Simulation summary

At the r²SCAN level, the point defect As_{Si} in ZnScSi [P-6m2] (substituted fraction x = 1/12) shows a near-Fermi-level density of states (DOS, window half-width ≈ 0.4 eV) of 0.410 states/eV per atom. At the r2SCAN+SOC level, a neutral Pt-on-Ag antisite in PtAgCu3 [R3m] (35-atom cell) shows a near-Fermi-level density of states (DOS, window half-width ≈ 0.4 eV) of 0.359 states/eV per atom.